DFT results

Crystal, Symmetry, System, Method, Remark, Result, measured
Ti3O, P-31m, -, linear response in PBEsol, -, electron-phonon coupling constant 0.47, -
t-barium tin tetrafluoride, -, -, rev-vdW-DF2, -, crystal density 5.27 g/cc; energy relative to the most stable decomposition products -23 meV per atom, "density 5.15 g/cm³ (tetragonal, X-ray density)"
LiCo2AlO4, Pmn21, -, "harmonic phonons (r²SCAN+U, with PBEsol+U's Born charges)", -, RMS displacement of Li along one axis at 0 K (r2SCAN+U) 0.0801 angstrom; r2SCAN+U mean force constant of Li 71 N/m, -
BiTl2K, Fm-3m, -, r2SCAN meta-GGA, -, crystal density 8.25 g/cc; energy relative to the most stable decomposition products 12 meV per atom; atomization energy per atom 2.07 eV atom⁻¹; total DOS at the Fermi energy 0.14 per eV per atom, -
MgSrPF, P4/nmm, -, r2SCAN meta-GGA, -, crystal density 3.39 g/cc; energy relative to the most stable decomposition products 22 meV per atom; atomization energy per atom 4.23 eV atom⁻¹, -
Zn4TeO7, F-43m, -, "a calculation of effective masses (r²SCAN on HSE06's structure, without spin-orbit coupling)", -, "direction-averaged hole mass 3.88 mₑ; electron DOS mass 0.15 mₑ; m*_e along the lightest axis 0.17 mₑ; heaviest principal electron mass 0.17 mₑ; energy separation to the next conduction band at the CBM 5.00 eV; m*_DOS,h 20.70 mₑ", -
SeBr2Cl2, I-42m, -, "r²SCAN+rVV10 with independent particles and HSE06's gap, where absorption reaches 1 per μm", "by direct transitions alone, 0.17 eV above the indirect gap", photon energy at which the absorption coefficient reaches 1 μm⁻¹ 3.40 eV, -
alpha-BiLi, -, -, r²SCAN+rVV10, -, "minimum principal-axis plasma energy ħω_p,min 5.76 eV; flat-surface absorptance averaged over the solar spectrum 16 %; plasmonic FOM (−Re ε/Im ε) at 555 nm 9.95; reflectance (555 nm) 66 %; luminous transmittance in daylight (10 nm film) 61 %; reflectivity difference ΔR between polarisations at λ = 555 nm 92 points", -
SrHgTi2O6, R3, -, r²SCAN with independent particles and HSE06's gap, -, ion-clamped dielectric constant within the independent-particle approximation (IPA) 5.71; constringence 14.8; polarization-dependent absorption edge shift 0.07 eV; theoretical maximum solar cell efficiency for a film 500 nm thick 2.0 %; optical absorption coefficient α at 589 nm 0.00 per μm, -
EuNbN2, R-3m, -, r2SCAN meta-GGA, -, ΔE_f -1.34 eV atom⁻¹, -
bismuth(I) chloride (BiCl), C2/m, element: Bi, r²SCAN+D4 with spin-orbit coupling, -, electric field gradient V_zz at the Bi site -151.28 10²¹ V/m²; field-gradient asymmetry (V_xx − V_yy)/V_zz at the Bi nucleus 0.01; ²⁰⁹Bi nuclear quadrupole coupling constant (NQCC) 1543.7 MHz; ν_NQR of the highest-frequency ²⁰⁹Bi line 257.3 MHz, -
Bi2TeF4, R-3m, -, r2SCAN meta-GGA, -, ΔE_f -1.92 eV atom⁻¹, -